First-principles data

Compound; Space group; Case; Method; Remark; Result
hydrogen-passivated Si0.5Ge0.5(100)-2×1 surface with a single H bonded to every dimer atom; -; etch step (*Ge)2(*GeH)SiH + HF(g) → (*Ge)(*GeH)SiHF + *GeH (HF breaking the Si-Ge back bond), reacting Si: initial d(Si-H) = 1.49 Å, d(Si-Ge) = 2.38, 2.39, 2.45 Å, 2.39 Å bond broken, 1.22 nm² supercell; HSE06-D3(BJ)//r2SCAN+rVV10; "its k-points omit Γ, so the gap may be too wide; one random arrangement of the alloy"; "theoretical gap of the thin slab with its surface states (before the step) 2.07 eV; highest occupied level of the slab (before the step, relative to vacuum) -5.27 eV; lowest unoccupied level of the slab (before the step, relative to vacuum) -3.20 eV; theoretical gap of the thin slab with its surface states (at the transition state) 1.98 eV; theoretical gap of the thin slab with its surface states (with the products adsorbed) 2.15 eV"
Ta2C; P-3m1, trigonal; migration of the Al interstitial; optB86b-vdW on r2SCAN geometries; not checked against measurements; "migration barrier (within the (001) plane) 3.52 eV; upper bound on the migration barrier (in all three dimensions) 4.19 eV; solution energy at the highest saddle (against bulk Al) 8.69 eV"
MoF6(a) + AlH2(a) → MoF5(a) + AlH2F(a) on a Mo(110) surface; -; -; RPBE//rev-vdW-DF2; "an adsorbed state has a lower form, perhaps behind a barrier; a lower path, on which other bonds change too, may exist; only an estimate, as no saddle converged"; activation barrier from the separately adsorbed reactants 0.06 eV
InGaZnO4 (amorphous); -; "In atom (bonded to 6 O; 3.02 Å from the defect) at interstitial H (charge -1; as a hydroxyl; nearest metals Zn at 2.4 Å, Zn at 2.5 Å, Zn at 2.6 Å, In at 2.6 Å and Ga at 2.8 Å)"; HSE06 on r2SCAN geometries; "such values missed their lab check, which had only other elements; a learned potential made the glass; it may ionize in a larger cell; metals trap two of the electrons, and in HSE06 such forms are almost never as stable as charge +1"; quadrupole coupling C_Q of ¹¹⁵In -214 MHz
the reaction Ir(CH2CHCH2)3* → Ir(CH2CHCH2)2(CH2CHCH)* + H* on Si-terminated IrSi(011) (axes b < a < c); -; -; harmonic transition-state theory on rev-vdW-DF2; this method missed its lab check on barriers; "log10 of the forward rate constant in s⁻¹ (200 °C) 3.8; log10 of the forward rate constant in s⁻¹ (300 °C) 5.4; log10 of the forward rate constant in s⁻¹ (400 °C) 6.6; log10 of the backward rate constant in s⁻¹ (300 °C, per site at unit coverages) -4.7; log10 of the reaction probability per collision from the gas (300 °C) 0.0"
isolated Ca⁰–As⁰ atom pair; -; most stable electronic state found, E = 0 for the dissociated atoms; scalar-relativistic PBE0; not checked against measurements; "interaction energy (0.2 Å apart) 12001.1 eV; interaction energy (0.25 Å apart) 7313.7 eV; interaction energy (0.3 Å apart) 4744.2 eV; interaction energy (0.35 Å apart) 3256.8 eV; interaction energy (0.4 Å apart) 2339.8 eV; interaction energy (0.45 Å apart) 1690.7 eV"
β-Si3N4; -; Y_Si center, charge +1, spin 1, about Cs symmetry, nucleus: N with 3 Si at 1.74 to 1.78 Å, 2.78 Å from the atom with the most spin, mean of 2 alike; HSE06; -; "isotropic ¹⁴N hyperfine coupling a 4.00 MHz; axial ¹⁴N hyperfine coupling b (A∥ = a + 2b) 3.11 MHz; quadrupole coupling eQVzz/h of ¹⁴N -1.36 MHz; field-gradient asymmetry η 0.10; net spin on the atom (in its Voronoi cell) 0.105 electrons; net s spin on the atom (in its PAW sphere) 0.004 electrons"
gaseous PdI; -; name: palladium monoiodide; binary-encounter-Bethe (BEB) theory on Hartree-Fock orbitals with an ωB97M-V threshold; "not checked against measurements; its ionization threshold is unsure; Hartree-Fock's electronic state may differ from DFT's"; "electron-impact ionization rate coefficient (Maxwellian electrons, kT = 2 eV) 9.8e-16 m³/s; electron-impact ionization rate coefficient (Maxwellian electrons, kT = 3 eV) 5.8e-15 m³/s; electron-impact ionization rate coefficient (Maxwellian electrons, kT = 5 eV) 2.8e-14 m³/s; electron-impact ionization rate coefficient (Maxwellian electrons, kT = 10 eV) 1.1e-13 m³/s"
amorphous In-Zn oxide (In:Zn = 1:1); -; "O atom (bonded to 4 In; 2.38 Å from the defect) at an O vacancy holding one H (charge +1; as H on metal; the missing O was bonded to 4 In; nearest metals In at 2.1 Å, In at 2.2 Å, In at 2.2 Å, In at 2.4 Å and Zn at 3.5 Å)"; LAK on r2SCAN geometries; "such values missed their lab check; a learned potential made the glass; the sign means little, as η is near 1"; quadrupole coupling C_Q of ¹⁷O -1.92 MHz
sublimation of solid Ta4F20 to gaseous Ta4F20; -; molecular crystal, space group C2/m, Z = 1 in the primitive cell; PBE0-D4//rev-vdW-DF2; the same calculation in rev-vdW-DF2 missed its lab check on differences between like compounds; "static sublimation energy (no vibrations) 97.3 kJ/mol; sublimation enthalpy at 298 K 92.5 kJ/mol; D4 dispersion part of the static sublimation energy 104.1 kJ/mol"
baddeleyite-type HfO2; -; As_O center, O site surrounded by 3 Hf atoms averaging 2.08 Å away, m_tot(q = +5) = 0 μB, m_tot(q = +4) = 1 μB, q = +4 not in its ground-state configuration; HISS; "it has rearranged away from the named sites; one charge is never the lowest (negative U); the host also self-traps holes; such values missed their lab check"; "vertical emission energy if radiative (hole capture at charge +4) 0.86 eV; vertical photoionization energy (hole release from charge +5) 4.59 eV"
4H-SiC; P63mc; interstitial N next to interstitial N, 4H polytype, charge +1, spin 1/2, about C1 symmetry, nucleus: Si with 4 C at 1.85 to 1.90 Å, 2.78 Å from the atom with the most spin; HSE06; this charge is never the stable one; "net spin on the atom (in its Voronoi cell) 0.066 electrons; net s spin on the atom (in its PAW sphere) 0.012 electrons; net p spin on the atom (in its PAW sphere) 0.041 electrons; net d spin on the atom (in its PAW sphere) 0.008 electrons"
one Sb atom on free-standing graphene with a single C vacancy; -; -; r2SCAN+rVV10; this method missed its lab check; "binding energy (at its deepest site, against the free atom, positive if bound) 5.05 eV; energy relative to the free atom (at the transition state for passing through) 0.70 eV; energy relative to bulk Sb (at its deepest site) -2.26 eV; energy relative to bulk Sb (at the transition state for passing through) 3.49 eV; energy relative to an adatom on the pristine sheet (at its deepest site) -4.88 eV; energy relative to an adatom on the pristine sheet (at the transition state for passing through) 0.87 eV"
one Cl atom replacing one O atom in amorphous In-Ga-Zn oxide (In:Ga:Zn atomic ratio 1:4:1); -; O site, d(Ga–O) = 1.83, 1.87 Å and d(In–O) = 2.25 Å in the defect-free cell; HISS; "a learned potential made the glass; not checked against measurements; one site in one model"; "reaction energy of filling the O vacancy (negative if favourable) (from ½Cl2, charge 0 when empty and +1 when filled, Fermi level at the conduction band minimum) -1.85 eV; reaction energy of filling the O vacancy (negative if favourable) (from ½Cl2, charge +2 when empty and +1 when filled, Fermi level at the conduction band minimum) -3.46 eV"
clean Ru(0001) surface; -; "reaction Ru(EtCp)(NC4H4) → C11H12NRu* + H* (by C-H scission; Ru(EtCp)(NC4H4) = (ethylcyclopentadienyl)(pyrrolyl)ruthenium), 10 Pa gas pressure, 1.01 nm² cell"; transition-state theory on rev-vdW-DF2//r2SCAN+rVV10; "this method missed its lab check on sticking probabilities; crowded by its periodic images; the adsorbed molecule has a nearly broken bond; with estimated vibrations"; "Arrhenius activation energy of the reaction from the adsorbed state (250 °C) 0.73 eV; log10 of the rate constant of the reaction from the adsorbed state in s⁻¹ (250 °C) 6.3"
CoSi2; -; open step edge parallel to [11-2] between (111) terraces, fluorite phase, monolayer step from vicinal (132), unreconstructed 7.5 Å terraces topped by an intact Si-Co-Si triple layer, PBEsol-preferred edge termination at the middle of the chemical potential range, its most undercoordinated atom Si with 5 neighbors, 1 extra Si per repeat unit beyond bulk and terraces; r2SCAN+rVV10 on rescaled PBEsol geometries; this method missed its lab check; "step formation energy per period (chemical potentials midway between the pure elements' limits) 1377 meV; step formation energy per length (chemical potentials midway between the pure elements' limits) 211.9 meV/Å; step formation energy per period (Co-rich, at pure Co's chemical potential) 1701 meV; step formation energy per period (Si-rich, at pure Si's chemical potential) 1053 meV"
HI adsorbed on Co(0001); -; -; detailed balance with unit sticking on rev-vdW-DF2; this method missed its lab check on binding energies; "log10 of the desorption rate constant in s⁻¹ (200 °C) 8.8; log10 of the desorption rate constant in s⁻¹ (300 °C) 9.8; log10 of the desorption rate constant in s⁻¹ (400 °C) 10.5"
amorphous InGaZnO_x (In/Ga/Zn molar ratio 1/1/4); -; "Ga atom (neighbours O at 1.83, 1.86 and 1.92 Å; H at 1.56 Å; nearest metal Zn at 2.85 Å; 1.56 Å from the defect) at interstitial H (charge -1; as H on metal; nearest metals Ga at 1.6 Å, Zn at 2.6 Å, Zn at 2.9 Å, Zn at 3.0 Å and Zn at 3.0 Å)"; LAK on r2SCAN geometries; "such values missed their lab check; a learned potential made the glass; usually not the lowest form at this charge"; "quadrupole coupling C_Q of ⁷¹Ga 22.0 MHz; field-gradient asymmetry η 0.66"
ZrO2:Yb (Pca2₁, 6.25% cation-site substitution, 1.56% of O sites vacant for charge balance); -; stress-free, Zr30Yb2O63 SQS supercell, one configuration; r2SCAN+rVV10; not checked against measurements; mean optical permittivity 4.97
gaseous SbF2Cl⁺; -; doublet, cation of: chlorodifluoroantimony; ωB97X-D3(BJ); -; zero-point energy 0.145 eV
zinc-blende GaAs; F-43m, cubic; Ta_Ga center, chemical potentials referenced to the elemental phases; rev-vdW-DF2 with HSE06 band edges; not checked against measurements; "formation energy with Fermi level in mid gap 2.63 eV; most stable charge with Fermi level in mid gap 0.00 e"
Mo2N; I41/amd, tetragonal; Ni_N center; PBEsol on r2SCAN geometries; "not checked against measurements; the host's order may not be its lowest; the perfect host can distort, which makes this less sure"; solution energy (against bulk Ni and N2) 4.12 eV
amorphous InGaZnO_x (In/Ga/Zn molar ratio 1/2/1); -; "O atom (bonded to 2 In and 1 Zn; to 1 In, 1 Ga and 1 Zn without the defect; 2.91 Å from the defect) at an O vacancy holding one H (charge -1; as H on metal; the missing O was bonded to 1 In, 2 Ga and 1 Zn; nearest metals Zn at 1.8 Å, In at 2.2 Å, Ga at 2.4 Å, Ga at 3.1 Å and Zn at 3.4 Å)"; r2SCAN; "such values missed their lab check; a learned potential made the glass; it may ionize in a larger cell; metals trap two of the electrons, and in HSE06 such forms are almost never as stable as charge +1"; "quadrupole coupling C_Q of ¹⁷O 3.17 MHz; field-gradient asymmetry η 0.34"
NH3 adsorbed on amorphous SiO2 with 4.1 OH per nm²; -; coverage 0.69 per nm², intact; CCSD(T)-corrected RPA+rSE//r2SCAN+rVV10; "this method missed its lab check; one small patch, and a learned potential made the glass; the surface is metastable, as it has a lower form"; adsorption energy (negative if bound) -0.80 eV
Si nitride Si-N bond cleavage by NH2O⁻ (Si(NH2)2(OH)-NHSiH3 cluster, aqueous phase); -; plus 3 explicit H2O, etchant conc. 1 M, proceeding associatively; LC-ωPBE-D3(BJ)/SMD//B3LYP-D4; this method missed its lab check; "Gibbs energy of the reactant complex relative to the separated reactants (25 °C) -9.7 kJ/mol; Gibbs energy of the first transition state relative to the separated reactants (Si-O forms, 25 °C) 39.5 kJ/mol; Gibbs energy of the first intermediate relative to the separated reactants (adduct, 25 °C) 14.5 kJ/mol; Gibbs energy of the second transition state relative to the separated reactants (H transfer, 25 °C) 47.6 kJ/mol; Gibbs energy of the second intermediate relative to the separated reactants (adduct, 25 °C) 51.2 kJ/mol; Gibbs energy of the product complex relative to the separated reactants (25 °C) -18.5 kJ/mol"
electron-induced dipolar dissociation of gaseous Sn(OAc)2 into Sn(OAc)⁺ and OAc⁻; -; -; PBE0-D3(BJ)//ωB97X-D3(BJ); not checked against measurements; thermochemical threshold energy at 0 K 7.56 eV
clean Cu(111) surface; -; Cl atom (bonded to Hf, and to Cu of the surface) of intact adsorbed HfCp2Cl2, coverage = 1.14/nm2; RPBE ΔSCF on r2SCAN+rVV10 geometries; not checked against measurements; core-level Cl 2p3/2 binding-energy shift (relative to Cl bonded to Hf in gaseous HfCp2Cl2, after adding the adsorbate-free surface's work function) -0.61 eV
bond-breaking step that turns adsorbed CH3C(CH3)NCCHN into adsorbed CH3C(CH2)NCCHN plus hydrogen adatom on Co/Si-terminated CoSi(100); -; -; rev-vdW-DF2; not checked against measurements; reaction energy (each species adsorbed separately) 0.11 eV
bare W(110); -; "reaction Mo(MeCp)(CO)2(NO) → O* + C8H7MoNO2* (Mo(MeCp)(CO)2(NO) = dicarbonyl(methylcyclopentadienyl)(nitrosyl)molybdenum) at a full inhibitor layer of bis(dimethylamino)dimethylsilane (bound by SiMe2(NMe2)2 → SiC4H12N* + C2H6N*; 1.3 per nm²), less one molecule per cell,, 1.48 nm² cell"; rev-vdW-DF2//r2SCAN+rVV10; not checked against measurements; reaction energy (from the separated reactants to the adsorbed products) -9.91 eV
gaseous POF⁻; -; doublet, anion of: fluorooxophosphorus; ωB97X-D3(BJ); -; zero-point energy 0.132 eV
Σ31 (7-32)[11-2] symmetric tilt grain boundary in fcc Rh; -; -; PBEsol; not checked against measurements; work of separation 4.46 J/m²
Zr(NMe2)4 adsorbed on bare RuAl(110); -; coverage 1.00 per nm², intact; r2SCAN+rVV10; this method missed its lab check; adsorption energy (negative if bound) -3.46 eV